sinoite (disilicon dinitride oxide), holes by PBEsol on HSE06 bands → maximum phonon energy 153 meV
Ni3Sn-type InTi3 by DFT (r2SCAN) → maximum phonon energy 34 meV
tetragonal lanthanum iridium phosphide (LaIrP) (space group I4_1md, No. 109) by PBEsol + SOC → maximum phonon energy 43 meV
Y2GaP (space group Cmcm) by DFT (r2SCAN) → maximum phonon energy 40 meV
rock-salt scandium arsenide (space group Fm-3m, No. 225) by DFT (r2SCAN) → maximum phonon energy 36 meV
orthorhombic La4Ni2Rh intermetallic (space group Fdd2, No. 43) by DFT (r2SCAN) → maximum phonon energy 17 meV
tetragonal ScCu2 intermetallic (space group I4/mmm, No. 139) by DFT (r2SCAN) → maximum phonon energy 36 meV
tetragonal calcium gallium nitride (CaGaN) (space group P4/nmm, No. 129) by DFT (r2SCAN) → maximum phonon energy 91 meV
tetragonal yttrium platinum antimonide (YPt5Sb) (space group P4/mmm, No. 123) by DFT (r2SCAN) → maximum phonon energy 27 meV
Sc5Bi4Se (space group I4/mmm) by PBEsol + SOC → maximum phonon energy 29 meV
tetragonal La2IrPt3Al4 intermetallic (space group P-4m2, No. 115) by PBEsol + SOC → maximum phonon energy 46 meV
antiperovskite InTi3C (space group Pm-3m, No. 221) by DFT (r2SCAN) → maximum phonon energy 79 meV
orthorhombic titanium nitride (Ti4N3) (space group Cmmm, No. 65) by DFT (r2SCAN) → maximum phonon energy 79 meV
cubic Laves phase Cr2Ta by DFT (r2SCAN) → maximum phonon energy 52 meV
monoclinic hafnium zirconium carbide (Hf2Zr2C3) (space group C2/m, No. 12) by PBEsol + SOC → maximum phonon energy 79 meV
rhombohedral scandium gallium telluride (Sc2Ga2Te) (space group R-3m, No. 166) by DFT (r2SCAN) → maximum phonon energy 34 meV